Calculated properties

Compound  System  Functional  Remark  Result
pristine AlN(10-10)  surface Al atom (bonded to 3 N, and to N of the adsorbate; level with the adsorbate-free surface's top heavy atom) beside intact adsorbed NH3, coverage 1.08 × 10¹⁴ cm⁻²  PBEsol ΔSCF on r2SCAN+rVV10 geometries  its lab check passed, but had no case like this; its calibration, in a metal, may not carry over  Al 2p3/2 BE (vs. E_vac of the adsorbate-free surface, one-point calibration to experiment) 77.88 eV
amorphous SiO2 with 4.1 OH groups/nm²  Al atom (in C6H20AlN3; bonded to 3 N, and to O of the surface) of reacted Al(NMe2)3 (turned into C6H20AlN3 (with H2 from the slab, on O)), coverage 0.69 × 10¹⁴ cm⁻²  PBEsol ΔSCF on r2SCAN+rVV10 geometries  its lab check passed, but had no case like this; one small patch, and a learned potential made the glass; the surface is metastable, as it has a lower form; its calibration, in a metal, may not carry over; other products may be lower  Al 2p3/2 BE (vs. E_vac of the adsorbate-free surface, one-point calibration to experiment) 79.70 eV
pristine Al(111)  surface Al atom (bonded to 7 Al, and to Si of the adsorbate; 0.3 Å above the adsorbate-free surface's top heavy atom) beside the adsorbed product of the step SiMe3(NMe2) → SiMe3* + NMe2*, coverage 0.91 × 10¹⁴ cm⁻²  r2SCAN ΔSCF on r2SCAN+rVV10 geometries  its lab check passed, but had no case like this; the product may have lower forms  EB(Al 2p3/2) (EF = 0, calibrated to one experimental line) 72.43 eV; ΔBE(Al 2p3/2) vs. the substrate peak -0.22 eV; initial-state Al 2p3/2 chemical shift referenced to the substrate signal -0.21 eV; final-state contribution to the Al 2p3/2 core-level shift relative to the substrate peak -0.01 eV
bare α-Al2O3 (0001) substrate  surface Al atom (bonded to 5 O; 1.5 Å below the adsorbate-free surface's top heavy atom) beside intact adsorbed WF6, coverage 0.73 × 10¹⁴ cm⁻²  HSE06 ΔSCF on r2SCAN+rVV10 geometries  its lab check passed, but had no case like this; partly dissociated, with a bond stretched by over 18%; its calibration, in a metal, may not carry over; at best metastable, as a reacted form is lower; a bond of the surface opens  Al 2p3/2 BE (vs. E_vac of the adsorbate-free surface, one-point calibration to experiment) 78.82 eV
bare RuAl(110)  surface Al atom (bonded to 6 Ru and 3 Al, and to In of the adsorbate; level with the adsorbate-free surface's top heavy atom; one of 2 alike) beside reacted InMe3 (split into CH3In (on Al and Ru) and 2 × CH3 (on Al and Ru)), coverage 1.00 per nm²  RPBE ΔSCF on r2SCAN+rVV10 geometries  its lab check passed, but had no case like this; its calibration, in a metal, may not carry over; other products may be lower  EB(Al 2p3/2) (EF = 0, calibrated to one experimental line) 71.97 eV
pristine Mo(110)  Al atom (in AlCl; bonded to Cl, and to 4 Mo of the surface) of reacted AlCl3 (split into AlCl (on Mo) and 2 × Cl (on Mo)), coverage 0.89 × 10¹⁴ cm⁻²  r2SCAN ΔSCF on r2SCAN+rVV10 geometries  its lab check passed, but had no case like this; its calibration, in a metal, may not carry over; other products may be lower  EB(Al 2p3/2) (EF = 0, calibrated to one experimental line) 72.49 eV
pristine NiAl(110)  surface Al atom (bonded to 6 Ni and 3 Al, and to O of the adsorbate; 0.1 Å above the adsorbate-free surface's top heavy atom) beside reacted W(CO)6 (split into C5O5W (on Al and Ni) and CO (on Ni)), coverage 1.08 × 10¹⁴ cm⁻²  r2SCAN ΔSCF on r2SCAN+rVV10 geometries  its lab check passed, but had no case like this; its calibration, in a metal, may not carry over; other products may be lower  EB(Al 2p3/2) (EF = 0, calibrated to one experimental line) 72.94 eV
Si(100)-(2×1), with one Cl on each dimer atom  Al atom (bonded to 3 Cl, and to Cl of the surface) of intact adsorbed AlCl3, coverage 0.85 per nm²  PBEsol ΔSCF on r2SCAN+rVV10 geometries  its lab check passed, but had no case like this; its calibration, in a metal, may not carry over  Al 2p3/2 BE (vs. E_vac of the adsorbate-free surface, one-point calibration to experiment) 80.10 eV
amorphous HfO2 with 6.7 OH groups/nm²  Al atom (bonded to 3 C, and to O of the surface) of intact adsorbed AlMe3, coverage 0.84 × 10¹⁴ cm⁻²  HSE06 ΔSCF on r2SCAN+rVV10 geometries  its lab check passed, but had no case like this; one small patch, and a learned potential made the glass; its calibration, in a metal, may not carry over; a bond of the surface opens  Al 2p3/2 BE (vs. E_vac of the adsorbate-free surface, one-point calibration to experiment) 77.14 eV